ωB97X-D3(BJ) run on gaseous SnCl3(NEtMe), name: trichloro(ethylmethylamido)tin finished: widest angle at tin between Sn–Cl and Sn–N bonds = 114 deg